Calculated properties

initially bare cubic TaN(100), then modified (N replaced by 3 F: 5.2 per nm²), recoil ejection of F from the surface, 6.396 eV F recoil perpendicular to and away from the surface, outermost site, 2 F–Ta surface bonds, cell area 0.77 nm², 0 K, one run by r2SCAN molecular dynamics (remark: the fragment may still share charge with the slab where its flight was stopped) -> perpendicular kinetic energy E⊥ of F at 6.85 fs 5.49 eV, perpendicular kinetic energy E⊥ of F at 14.51 fs 4.12 eV, perpendicular kinetic energy E⊥ of F at 21.83 fs 3.18 eV, perpendicular kinetic energy E⊥ of F at 31.92 fs 2.38 eV, perpendicular kinetic energy E⊥ of F at 43.36 fs 1.95 eV, perpendicular kinetic energy E⊥ of F at 53.7 fs 1.67 eV
fluorinated wurtzite ZnO(0001), with 5.6 bridging F per nm², recoil ejection of F from the surface, single trajectory, F bonded to 3 Zn atoms of the slab and 0.01 Å lower than the highest atom, given 5.553 eV of kinetic energy along the outward normal, 1.08 nm² supercell, T = 0 K by r2SCAN molecular dynamics (remark: the fragment may still share charge with the slab where its flight was stopped) -> perpendicular kinetic energy E⊥ of F at 7.32 fs 4.87 eV, perpendicular kinetic energy E⊥ of F at 15.45 fs 3.66 eV, perpendicular kinetic energy E⊥ of F at 23.26 fs 2.75 eV, perpendicular kinetic energy E⊥ of F at 34.26 fs 1.97 eV, perpendicular kinetic energy E⊥ of F at 46.98 fs 1.55 eV